DFT results

## titanium carbosilicide in P6₃/mmc, vacancy-mediated indium diffusion, substituting for Si, as a complex with a vacant Si site
DFT (r2SCAN) results
q_Bader(In) at the transition state: -0.86 e
local magnetic moment on In in the transition state: 0 μB
V_rel (saddle point): 10.0 Å^3
closest In-Ti contact in the saddle-point configuration: 2.58 angstrom
closest In-Si contact in the saddle-point configuration: 2.58 angstrom
closest In-C contact in the saddle-point configuration: 3.26 angstrom

## bare bixbyite In2O3(111), surface In atom (bonded to 5 O, and to Cl of the adsorbate; 0.8 Å below the adsorbate-free surface's top heavy atom) beside reacted HfCl4 (split into Cl3Hf (on In and O) and Cl (on In)), coverage 0.56 per nm²
r²SCAN on r²SCAN+rVV10 geometries results
remark: other products may be lower
In Bader charge (ground state): 1.90 e
Bader charge on In in the core-hole state, including the charge of the hole: 2.31 e